First-principles data

| formula | case | functional | remark | result |
|---|---|---|---|---|
| clean c-TaN(100) with a distorted structure | surface Ta atom (bonded to 5 N, and to Si of the adsorbate; 0.6 Å below the adsorbate-free surface's top heavy atom) beside reacted SiHCl3 (split into Cl2HSi (on Ta) and Cl (on Ta)), θ = 0.65 nm⁻² | RPBE ΔSCF on r2SCAN+rVV10 geometries | its lab check passed, but had no case like this; the thin slab distorts; the surface is metastable, as it has a lower form; the slab is probably too thin, so it may be 0.4 eV off; its calibration, in a metal, may not carry over; other products may be lower | core-level Ta 4f7/2 binding energy (from the Fermi level, calibrated to one measured line) 23.49 eV |
| bare Ta(110) surface | surface Ta atom (bonded to H and 10 Ta; level with the adsorbate-free surface's top heavy atom; one of 2 alike) beside reacted MeOH (split into CH3O (on Ta) and H (on Ta)), θ = 0.81 nm⁻² | r2SCAN ΔSCF on r2SCAN+rVV10 geometries | other products may be lower | core-level Ta 4f7/2 binding energy (from the Fermi level, calibrated to one measured line) 22.03 eV; core-level Ta 4f7/2 binding-energy shift (relative to the substrate's own line) 0.47 eV; initial-state part of the Ta 4f7/2 shift (relative to the substrate's own line) 0.58 eV; final-state (screening) part of the Ta 4f7/2 shift (relative to the substrate's own line) -0.11 eV |